Computed values

Compound & Symmetry & System & Functional & Remark & Transition-state energy ETS for dissociative adsorption of H₂O (r²SCAN) [eV] \\
\hline
hexagonal Ta₂AlB₆ & P6/mmm & (0001)-oriented surface & r2SCAN & on (0001), nearest to Al & -0.05 \\